hydroxylated (101) face of α-cristobalite SiO2 with 4.9 OH nm⁻² present as single silanols, band of the O-H stretch of hydrogen-bonded OH bonded to Hf and Si (one mode per cell) at the reacting site before the step O-HfBr3* + H2S → O-HfBr2(SH)* + HBr (earlier: HfBr4 binds at O-H and loses Br as HBr), supercell cross-section 1.6 nm²; rev-vdW-DF2; d_avg of the bonds involved in the stretching mode: 0.991 Å